DFT results

Calculations on Pd substituting for Co in a sheet of cobalt dioxide (CoO2) (1-in-12 replacement) with r2SCAN+rVV10 yield a substitution energy of 1.86 eV.

Calculations on the (10-10) surface of La3In2Ge in P-3m1 (4.7 Å film) with PBEsol yield a calculated band gap of 0.00 eV.

With HSE06, we obtain for P substituting for N (site 1 of 5) in Ti2Nb4CN5 in P1, no. 1 (1-in-15 replacement) (remark: doubtful: it includes the strain energy of another functional's geometry) a substitution energy of 2.75 eV.

Calculations on In3Ga3S2Te4 in Cm, no. 8 with rVV10 yield an energy of formation of -0.37 eV per atom.

Calculations on a neutral O vacancy (site 2 of 2) in Mg2PbMnO6 in R3, no. 146 (relative to the pure elements, supercell of 40 atoms) with r2SCAN+rVV10 (remark: doubtful: it includes the strain energy of another functional's geometry) yield a defect formation energy of 2.26 eV.

With PBEsol, we obtain for Si substituting for Ga in TiCoPtGa in R3m, no. 160 (1-in-8 replacement) a lattice constant a of 4.255 Å, a lattice constant c of 10.40 Å, a mean distance from the doped site to its 8 nearest neighbours of 2.530 Å and a change in volume per atom of -0.324 %.

Calculations on KBH4 in P42/nmc with LAK (remark: doubtful: it includes the strain energy of another functional's geometry) yield an energy of formation of -0.49 eV per atom. When KBH4 (Fm-3m) is measured, the formation enthalpy is -55.5 kcal/mol (298 K).

With HSE06, we obtain for TiVMo2N4 (11-20) in P-6m2, no. 187 (film 4.2 angstroms in thickness) a density of states within about 0.2 eV of the Fermi level of 0.363 states/eV per atom.

Calculations on Mg2Y3CrS8 in R-3m, no. 166 with r2SCAN yield a largest spin moment on one atom of 2.970 μB.

Calculations on a (101) film of Pt4Au (about 10 Å thick ({531} on the underlying cubic axes)) with HSE06 yield a calculated band gap of 0.00 eV.

With optB88-vdW, we obtain for Pb substituting for Se (site 2 of 2) in GaSe in P-6m2 (1 in 16) (remark: doubtful: it includes the strain energy of another functional's geometry) a substitution energy of 2.47 eV.

With r2SCAN, we obtain for ordered Ga0.4Al0.6P0.8As0.2 in Imm2, no. 44 a calculated smallest direct gap of 1.874 eV.

Calculations on Bi substituting for Ge in ordered ZnGe0.5Si0.5N2 in I-4, no. 82 (1-in-4 replacement) with r2SCAN yield a substitution energy of 4.63 eV.

With PBEsol, we obtain for As substituting for S (site 2 of 4) in RbIn5S8 in C2/m, no. 12 (12.5% As substitution) (remark: doubtful) a net spin moment of the cell of 0.333 μB and a largest spin moment on one atom of 0.128 μB.

With HSE12, we obtain for Ti2ZrCo3 in P4/mmm, no. 123 a density of states within about 0.4 eV of the Fermi level of 0.404 states/eV per atom.

With r2SCAN, we obtain for a neutral H interstitial defect in MgSc2Ni in P4/mmm, no. 123 (supercell size: 32 atoms) a density of states within about 0.4 eV of the Fermi level of 0.672 states/eV per atom.

Calculations on Ir substituting for Co (next to 5 Co, 8 Fe and 1 Ni) in Fe6Co4PtNi in Amm2, no. 38 (1-in-12 replacement) with BEEF-vdW (remark: doubtful) yield a net spin moment of the cell of 70.91 μB.

Calculations on Cr substituting for Cd in CdAs2 in I4122 (1 in 16) with HSE06 yield a substitution energy of 0.48 eV.

With r2SCAN+rVV10, we obtain for Cu substituting for Ni in ZrNi2Si2 in I4/mmm, no. 139 (1-in-10 replacement) a substitution energy of 0.71 eV.

With BEEF-vdW, we obtain for calcium orthogermanate (Ca2GeO4) in Fddd, no. 70 a hole mass (harmonic mean over directions) of 1.724 m_e.

With HSE06, we obtain for S substituting for O (next to 1 Ta) in barium calcium tantalate (Ba3CaTa2O9) in P-3m1, no. 164 (3.7% S substitution) a lattice constant a of 5.971 Å, a lattice constant c of 7.387 Å, a mean distance from the doped site to its nearest neighbour of 2.392 Å and a change in volume per atom of 2.842 %.

With HSE06, we obtain for ordered In0.25Al0.75As0.5Sb0.5 (11-20) in P3m1, no. 156 (film 6.4 angstroms in thickness) an electron affinity of 4.26 eV.

With r2SCAN+D4, we obtain for a neutral Zn vacancy in Ag6ZnGa in P4/mmm, no. 123 (relative to the pure elements, supercell of 32 atoms) a defect formation energy of 0.82 eV.

With r2SCAN, we obtain for ordered GaP0.25Sb0.75 in R3m, no. 160 a lattice constant a of 4.224 Å and a lattice constant c of 41.38 Å.

With TM, we obtain for Co substituting for Mo in Cr3Si-type Mo3Al (4.17% Co substitution) a density of states within about 0.4 eV of the Fermi level of 0.544 states/eV per atom.

With PBEsol, we obtain for ordered Ga0.25Al0.75Sb0.25P0.25As0.5 in Amm2, no. 38 a mean electron mass of 0.21 electron masses.

With revM06, we obtain for La3YSc2O9 in Cm, no. 8 a calculated widest gap near the Fermi level of 6.814 eV and a calculated gap between filled and empty levels of 6.814 eV.

Calculations on Y2Rh2Zn (100) in C2/c, no. 15 (film 9.5 angstroms in thickness) with vdW-DF3-opt2 yield a density of states within about 0.2 eV of the Fermi level of 0.641 states/eV per atom.

With HSE06, we obtain for dizirconium silicide (Zr2Si) in I4/mcm, no. 140 a density of states within about 0.4 eV of the Fermi level of 0.379 states/eV per atom.

Calculations on Cd4ZrSc3Bi4 in I-42m, no. 121 with vdW-DF-cx yield a density of states within about 0.4 eV of the Fermi level of 0.581 states/eV per atom.

With r2SCAN, we obtain for LaCoPoO6 in P312, no. 149 a lattice constant a of 5.191 Å and a lattice constant c of 5.251 Å.

Calculations on CrAsSe in P2_13, no. 198 with r2SCAN yield a lowest optical phonon at the zone centre (negative if imaginary) of 103.9 cm⁻¹.